Calculated properties

| crystal | theory | remark | result |
|---|---|---|---|
| SiC (110) [F-43m] deposited on monoclinic InTaO4 (110) | r2SCAN+rVV10 with HSE06 band edges | - | valence offset (film less substrate) 2.51 eV; conduction offset (film less substrate) -0.62 eV |
| orthorhombic As2SO6 (001) deposited on trigonal Te (10-10) | r2SCAN+rVV10 with HSE06 band edges | - | valence offset (film less substrate) -3.24 eV; conduction offset (film less substrate) 2.07 eV |
| rhombohedral CaPdF6 (12-32) deposited on hexagonal MgTe (10-10) | r2SCAN+rVV10 with HSE06 band edges | - | valence offset (film less substrate) -2.17 eV; conduction offset (film less substrate) -0.85 eV |
| cubic CeO2 (111) deposited on tetragonal Bi2O2Se (101) | r2SCAN+rVV10 with HSE06 band edges | - | valence offset (film less substrate) -2.40 eV |
| orthorhombic InVO4 (001) deposited on cubic AgBr (110) | r2SCAN+rVV10 with HSE06 band edges | - | valence offset (film less substrate) -1.87 eV; conduction offset (film less substrate) 0.83 eV |
| cubic GaAs (110) deposited on tetragonal ZnSiAs2 (110) | r2SCAN+rVV10 | not checked against measurements | valence offset (film less substrate) 0.09 eV; conduction offset (film less substrate) -0.31 eV |
| P-3m1 MgCl2(0001) on P42/ncm AuI(001) | r2SCAN+rVV10 with HSE06 band edges | - | valence offset (film less substrate) -3.78 eV; conduction offset (film less substrate) 1.12 eV |
| rhombohedral SrCN2 (01-12) deposited on orthorhombic ScAlN2 (110) [wurtzite (10-10)] | r2SCAN+rVV10 with HSE06 band edges | - | valence offset (film less substrate) -0.73 eV; conduction offset (film less substrate) -0.53 eV |